First-principles data

Task: estimate the DD-PBE0 result for N on O's site in amorphous In2O3 (at an O site originally bonded to In at 2.12 Å, In at 2.15 Å, In at 2.17 Å, In at 2.47 Å) (remark: a learned potential made the glass; not checked against measurements, and a related check on crystals missed; a single hole may be bound too weakly; one site in one model).
Answer: transition level below conduction band (0/-1) 0.70 eV and transition level above valence band (0/-1) 1.96 eV

Task: estimate the HSE06 on r²SCAN geometries result for an O atom (neighbours Ga at 1.83 Å (which has 4 O), Zn at 1.93 Å (4 O), Zn at 1.98 Å (5 O); 3.64 Å from the defect) at an O vacancy holding one H (charge -1; as H on metal; the missing O was bonded to 1 In, 1 Ga and 1 Zn; nearest metals Ga at 1.4 Å, In at 1.7 Å, Zn at 2.2 Å, Zn at 3.3 Å and In at 3.5 Å) in a-InGaZnO4 (remark: such values missed their lab check; a learned potential made the glass; metals trap two of the electrons, and in HSE06 such forms are almost never as stable as charge +1).
Answer: quadrupole coupling C_Q of ¹⁷O 4.58 MHz and field-gradient asymmetry η 0.39

Q: What does transition-state theory on optB88-vdW//r²SCAN+rVV10 give for the reaction Ru(tmm)(CO)3 → C7H5O3Ru* + H* (by C-H scission; Ru(tmm)(CO)3 = tricarbonyl(trimethylenemethane)ruthenium) at a full inhibitor layer of butylamine (bound by BuNH2 → C4H10N* + ½ H2; 2.5 per nm²) on bare (0001) face of ruthenium (cell footprint 1.57 nm², gas pressure set to 10 Pa) (remark: not checked against measurements; the inhibitors move aside, over an unknown barrier; with estimated vibrations)?
A: The Arrhenius activation energy of the reaction from the adsorbed state (250 °C) is 0.59 eV, the log10 of the rate constant of the reaction from the adsorbed state in s⁻¹ (250 °C) is 6.8, the log10 of the reverse rate constant in s⁻¹ (250 °C) is 9.0 and the log10 of the reaction probability per collision (250 °C) is -4.1.

Q: What does ωB97M-V//ωB97X-D3(BJ) give for gaseous PtMe3(OH)⁻ (in loosely held pieces, anion of: hydroxotrimethylplatinum)?
A: The ground-state spin multiplicity is 2.

Task: estimate the r2SCAN meta-GGA result for interstitial H near the interface of Si3N4 on the polar faces of GaN (2.5 Å into the amorphous Si3N4 from interface 2, the N face, (000-1), of GaN against Si3N4, bonded to 1 N at charge +1, bonded to 1 Si at charge -1, Fermi level at the VBM of GaN, against H2 molecules) (remark: one site in one model; the H stays a proton, with its electrons on the stack's own atoms; not checked against measurements).
Answer: formation energy (charge 0) 0.58 eV

Task: estimate the optB88-vdW//rev-vdW-DF2 result for HCl(a) → Cl(a) + H(a) on the Mo(110) surface predosed with carbon to a coverage of 5.3 atoms/nm² (slab area 1.12 × 10⁻¹⁴ cm² per cell) (remark: the same calculation in rev-vdW-DF2 missed its lab check on clean surfaces' barriers; an adsorbed state may be short-lived; the layer has a lower arrangement that the search missed; the saddle is mainly another motion than the bond's breaking).
Answer: activation barrier from the adsorbed reactant 0.04 eV

Task: estimate the transition-state theory on optB88-vdW//r²SCAN+rVV10 (no better than guessing on published processes) result for the initial uptake of tricarbonyl(1,3-cyclohexadiene)ruthenium after the inhibitor acetylacetone (enol) (100 Pa; a layer with a one-molecule gap in each cell wherever it stays) on bare TiN(100) surface relative to an amorphous Si3N4 surface with NH2 and NH densities of 4.3 and 4.3 nm⁻² (precursor pressure of 10 Pa) (remark: r2SCAN+rVV10 missed its lab check on sticking probabilities; first steps on ideal surfaces, not a film's selectivity; one patch of a glass that a learned potential made; the slab has a lower form; this approach missed its lab check on selectivity; uptake on TiN(100) may be too low).
Answer: log10 of the uptake rate on TiN(100) over that on Si3N4 (150 °C) -8.1, log10 of the uptake rate on TiN(100) over that on Si3N4 (250 °C) -6.7 and log10 of the uptake rate on TiN(100) over that on Si3N4 (350 °C) -5.8

Task: estimate the r²SCAN-D4//ωB97X-D3(BJ) result for the gas-phase DEA channel InCl3(py) + e⁻ → InCl3⁻ + py (py: pyridine) (remark: not checked against measurements).
Answer: thermochemical threshold energy at 0 K -1.11 eV

Task: estimate the ωB97M-V//r²SCAN+rVV10 result for H2 adsorbed on a full inhibitor layer of butylphosphonic acid (bound by BuPO3H2 + OH* → PC4H10O3* + H2O; 5.4 per nm²) on amorphous Al2O3 with 7.2 OH per nm² (1.11 nm² cell) (remark: r2SCAN+rVV10 missed its lab check on layers' densities and losses; one patch of a glass that a learned potential made; the reference surface relaxed to a lower form; the slab has a lower form).
Answer: molecular adsorption energy (negative if bound) -0.08 eV

Q: What does r²SCAN+rVV10 give for the reaction O-H* + Hf(NMe2)4 → O-Hf(NMe2)3* + HNMe2 (Hf(NMe2)4 = tetrakis(dimethylamido)hafnium) at a full inhibitor layer of pivalic acid (bound by tBuCOOH + OH* → C5H9O2* + H2O; 3.3 per nm²) on amorphous HfO2 with 6.7 OH/nm² (1.19 nm² of surface per supercell) (remark: not checked against measurements; a surface atom is drawn up, over an unknown barrier; one patch of a glass that a learned potential made)?
A: The reaction energy (from the separated reactants to the adsorbed products) is 0.93 eV and the reaction energy (from the separated reactants to the separated products) is 1.08 eV.

Task: estimate the r²SCAN on HSE06 geometries result for an interstitial H atom (H_i) in rutile titanium dioxide (charge 0, spin 1/2, about C1 symmetry, nucleus: O with 3 Ti at 1.89 to 2.05 Å, 2.05 Å from the atom with the most spin).
Answer: net spin on the atom (in its Voronoi cell) 0.010 electrons

Task: estimate the transition-state theory on RPBE//r²SCAN+rVV10 result for the reaction H* + H* → H2(g) (recombinative desorption) at the two atoms of one dimer (Ga-H and P-H) on otherwise pristine GaP(001)-2×4 in the mixed-dimer model (slab model with a 2.36 nm² lateral cell) (remark: r2SCAN+rVV10 missed its lab check on barriers; a higher saddle may lie on the way; the surface rearranged as it relaxed).
Answer: log10 of the rate constant of crossing the barrier in s⁻¹ (400 °C) 3.7, log10 of the rate constant of crossing the barrier in s⁻¹ (550 °C) 5.4 and log10 of the rate constant of crossing the barrier in s⁻¹ (700 °C) 6.6

Q: What does r²SCAN+rVV10 give for Ta(NtBu)(NEt2)3 adsorbed on bare Si(100), with buckled dimers (p(2×2)) (coverage 0.42 per nm², intact) (remark: this method missed its lab check; at best metastable, as a reacted form is lower in r2SCAN+rVV10)?
A: The adsorption energy (negative if bound) is -3.43 eV.

Task: estimate the RPBE//rev-vdW-DF2 result for CH2NH2* ⟶ CHNH2* + H* at the Ni-terminated (100) facet of δ-phase Ni2Si (lattice constants b < a < c) (remark: not checked against measurements).
Answer: reaction energy (each species adsorbed separately) 0.45 eV

Q: What does LAK on r²SCAN geometries give for an O atom (bonded to 2 In, 1 Ga and 1 Zn; 3.00 Å from the defect) at interstitial H (charge -1; as a hydroxyl; nearest metals Ga at 2.3 Å, In at 2.4 Å, Zn at 2.7 Å, In at 2.7 Å and Zn at 2.8 Å) in amorphous mixed oxide of indium, gallium and zinc in the atomic proportions 2:1:2 (remark: such values missed their lab check; a learned potential made the glass; it may ionize in a larger cell; metals trap two of the electrons, and in HSE06 such forms are almost never as stable as charge +1)?
A: The quadrupole coupling C_Q of ¹⁷O is -1.86 MHz.

Task: estimate the ωB97M-V//ωB97X-D3(BJ) result for the gas-phase reaction RhBr3⁻ → RhBr2 + Br⁻ (remark: not checked against measurements; a ground state's spin is unsure).
Answer: dissociation energy at 0 K 2.53 eV